Simulation summary

Crystal	System	Method	Remark	Result
CCF₂* on Ir(100)	-	RPBE//rev-vdW-DF2	the same calculation in rev-vdW-DF2 missed its lab check	formation energy E_f with respect to gaseous CH₄, HF and H₂ 3.87 eV
interstitial O atom in the vicinity of the a-HfO₂/a-InGaZnO₄ interface	0.8 Å into the amorphous InGaZnO4 from interface 2, bonded to 1 Hf + 1 In + 1 O at charge +1, bonded to 1 Ga + 2 Hf at charge -2, Fermi level at the VBM of amorphous InGaZnO4, against O2 molecules	HSE06	one site in one model; includes a wider rearrangement of the stack; the defect moves or rebonds away from this site; its depth differs with its charge; not checked against measurements	E_form(q = -1) 3.86 eV
single germanium vacancy near the boundary between SiO₂ and (001) Si₀.₅Ge₀.₅ pseudomorphically strained to silicon	4.9 Å into the Si₀.₅Ge₀.₅ from interface 2, site bonded to 2 Ge and 2 Si, Fermi level set to the Si₀.₅Ge₀.₅ valence-band maximum, relative to Ge	HISS	one site in one model; not checked against measurements	E_form(q = 0) 3.93 eV; E_form(q = -3) 6.61 eV
interstitial O atom in the vicinity of the a-Hf₀.₅Zr₀.₅O₂/a-SiO₂ interface	depth 1.2 Å in amorphous Hf₀.₅Zr₀.₅O₂ measured from interface 1, 3 Zr bonds in the +1 charge state, 3 Zr bonds in the -2 charge state, EF at VBM(a-Hf₀.₅Zr₀.₅O₂), chemical potential from isolated O₂	r²SCAN	one site in one model; includes a wider rearrangement of the stack; the defect moves or rebonds away from this site; not checked against measurements	E_form(q = -1) 1.78 eV; E_form(q = -2) 2.45 eV
O_i near the SiO₂/4H-SiC interface, polar (0001) and (000-1) faces	2.0 Å into the amorphous SiO2 from interface 2, the C face, (000-1), of 4H-SiC against SiO2, bonded to 1 O + 1 Si at charge 0, bonded to 2 Si at charge -2, Fermi level at the VBM of 4H-SiC, against O2 molecules	HISS	one site in one model; its rebonding leaves an atom further out short of a bond; not converged with the cell's size; its depth differs with its charge; not checked against measurements	E_form(q = -2) 5.36 eV
N on O's site near the interface of amorphous Al2O3 on amorphous In3GaZn2O8	2.4 Å into the amorphous In3GaZn2O8 from interface 1, at a site bonded to 2 Ga + 1 Zn, Fermi level at the VBM of amorphous In3GaZn2O8, against N2 molecules and O2 molecules	r²SCAN	one site in one model; not checked against measurements	E_form(q = 0) 4.51 eV; E_form(q = -1) 5.74 eV
CH₃CH(CH₃)NCHCH/NiSi(010) (Ni/Si-terminated, axis convention b < a < c)	-	rev-vdW-DF2	this method missed its lab check	formation energy E_f with respect to gaseous CH₄, NH₃ and H₂ 3.16 eV
an interstitial O2 molecule in amorphous In-Ga-Zn oxide (In:Ga:Zn = 4:2:3)	at a site beside a void where it rests at charge 0 as a triplet O2 molecule, with O bonded to Zn at 2.32 Å, Zn at 2.37 Å, and O bonded to Zn at 2.23 Å, Fermi level at the conduction band minimum, against O2 gas	DD-PBE0	a learned potential made the glass; not checked against measurements, and a related check on crystals missed; without dispersion; one site in one model; includes a lasting rearrangement of the glass	E_form, charge state -1 0.34 eV
O at an interstitial site in amorphous In-Ga-Zn oxide (In:Ga:Zn = 2:1:2 at. ratio)	at a site where it rests at charge 0 as a peroxide ion, with O bonded to Zn at 2.10 Å, In at 2.20 Å, In at 2.23 Å, and O bonded to In at 2.30 Å, In at 2.41 Å, In at 2.44 Å, Fermi level at the conduction band minimum, against ½O2	HSE06	a learned potential made the glass; not checked against measurements, and a related check on crystals missed; a single hole may be bound too weakly; one site in one model	E_form, charge state -1 0.66 eV
interstitial O near the interface of amorphous Al2O3 on amorphous InGa3Zn2O8	4.4 Å into the amorphous InGa3Zn2O8 from interface 1, bonded to 1 In + 2 O at charge +2, bonded to 1 Ga + 1 In + 1 Zn at charge -2, Fermi level at the VBM of amorphous InGa3Zn2O8, against O2 molecules	r²SCAN	one site in one model; not checked against measurements	E_form(q = 0) 0.79 eV
Rh(CO) on MnP-type RhSi(011) (axes b < a < c), Si termination, precovered with 15.2 Si per nm²	in-plane cell area 1.58 nm²	optB88-vdW//rev-vdW-DF2	the same calculation in rev-vdW-DF2 missed its lab check on clean surfaces	E_f (vs. Rh(s), CH₄(g), H₂O(g), H₂(g)) 0.26 eV; ΔE_ads relative to the clean surface (positive = weaker adsorption) -0.96 eV
gallium substituting for hafnium near the interface of amorphous HfO₂ on amorphous InGa₃Zn₂O₈	1.5 Å into the amorphous HfO2 from interface 2, at a site bonded to 6 O, Fermi level at the VBM of amorphous InGa3Zn2O8, against α-Ga and hcp Hf	HISS	one site in one model; includes a wider rearrangement of the stack; a hybrid's energy for a metal is a doubtful reference; not checked against measurements	E_form(q = 0) 7.34 eV
interstitial Ga atom in the vicinity of the a-Al₂O₃/a-InGaZn₄O₇ interface	6.7 Å into the amorphous InGaZn4O7 from interface 2, bonded to 5 O at charge +3, Fermi level at the VBM of amorphous InGaZn4O7, against α-Ga	HISS	one site in one model; includes a wider rearrangement of the stack; the defect moves or rebonds away from this site; not converged with the cell's size; a hybrid's energy for a metal is a doubtful reference; not checked against measurements	E_form(q = +3) -10.84 eV
CH3CHI adsorbed on Ru(0001) precovered with 9.8 O per nm²	1.02 nm² cell	r2SCAN+rVV10//rev-vdW-DF2	the same calculation in rev-vdW-DF2 missed its lab check on clean surfaces	formation energy E_f with respect to gaseous CH₄, HI and H₂ 0.61 eV; ΔE_ads relative to the clean surface (positive = weaker adsorption) -1.32 eV
an O vacancy near the interface of Al2O3 on In-terminated InAs(001)	1.1 Å into the amorphous Al2O3 from interface 2, the lower cation-terminated (001) face of InAs against Al2O3, at a site bonded to 2 Al + 1 In, Fermi level at the VBM of InAs, against O2 molecules	r²SCAN	one site in one model; not converged with the cell's size; not checked against measurements	E_form(q = +1) 4.53 eV
CCHCHCHCO adsorbed on Rh(100)	-	r2SCAN+rVV10//rev-vdW-DF2	the same calculation in rev-vdW-DF2 missed its lab check	formation energy E_f with respect to gaseous CH₄, H₂O and H₂ 5.14 eV
oxygen vacancy (V_O) close to the interface between amorphous HfO₂ and amorphous In₂O₃	interface 1, depth 4.1 Å into a-HfO₂, first shell of 4 Hf, Fermi energy at the a-In₂O₃ VBM, molecular O₂ as reference	HSE06	one site in one model; the defect moves or rebonds away from this site; a lower structure may be missing; not checked against measurements	E_form(q = +2) -2.25 eV
atomic H adsorbed on Si-terminated CoSi2(111) precovered with 2.7 Me-amd per nm²	1.49 nm² cell, Me-amd: N,N'-dimethylacetamidinate	RPBE//rev-vdW-DF2	the same calculation in rev-vdW-DF2 missed its lab check on clean surfaces; the layer rearranges into a lower form than its reference	formation energy referenced to gas-phase H₂ -0.15 eV
NiCl/Ni₂Al₃(10-11) (Al-terminated)	-	rev-vdW-DF2	this method missed its lab check	formation energy, ΔE_form, using solid Ni, HCl gas and H₂ gas as references -2.26 eV
RuCp adsorbed on Al-terminated RuAl(100) precovered with 7.4 Al per nm²	in-plane cell area 1.07 nm²	rev-vdW-DF2	this method missed its lab check on clean surfaces	formation energy, ΔE_form, using solid Ru, CH₄ gas and H₂ gas as references 3.65 eV; ΔE_ads relative to the clean surface (positive = weaker adsorption) -1.13 eV
water interstitial (H2O or 2 OH) in amorphous In-Ga-Zn oxide of atomic ratio In:Ga:Zn = 1:4:1	at a site beside a void where it rests at charge 0 as two hydroxyls, with O bonded to Zn at 2.01 Å, Zn at 2.08 Å, In at 2.17 Å, and O bonded to Ga at 1.98 Å, Ga at 1.98 Å, Fermi level at the conduction band minimum, against water vapour	HSE06	a learned potential made the glass; not checked against measurements, and a related check on crystals missed; without dispersion; one site in one model	E_form, charge state 0 -0.14 eV
Ga_As near the Al₂O₃/In₀.₅Ga₀.₅As(001) heterointerface on the cation-terminated face	8.0 Å into the In0.5Ga0.5As from interface 1, the upper cation-terminated (001) face of In0.5Ga0.5As against Al2O3, at a site bonded to 2 Ga + 2 In, Fermi level at the VBM of In0.5Ga0.5As, against α-Ga and grey As	HSE06	one site in one model; a hybrid's energy for a metal is a doubtful reference; not checked against measurements	E_form(q = +2) 2.72 eV; E_form(q = +1) 2.38 eV; E_form(q = 0) 2.29 eV; E_form(q = -1) 2.74 eV; E_form(q = -2) 3.52 eV
SiH₂I on Si-terminated NbSi₂(10-12) with 5.2 I atoms per nm² preadsorbed	in-plane cell area 1.53 nm²	optB88-vdW//rev-vdW-DF2	the same calculation in rev-vdW-DF2 missed its lab check on clean surfaces; the surface itself rearranges; an adsorbed state may be short-lived	formation energy E_f with respect to gaseous SiH₄, HI and H₂ -1.49 eV
adsorbed OH on the mixed Ru/Si-terminated (110) surface of CsCl-type RuSi with a precoverage of 13.4 O atoms per nm²	in-plane cell area 0.97 nm²	RPBE//rev-vdW-DF2	the same calculation in rev-vdW-DF2 missed its lab check on clean surfaces; the surface itself rearranges; the layer rearranges into a lower form than its reference; may include a further rebuilding of the surface	formation energy referenced to gas-phase H₂O and H₂ -0.39 eV; ΔE_ads relative to the clean surface (positive = weaker adsorption) -0.25 eV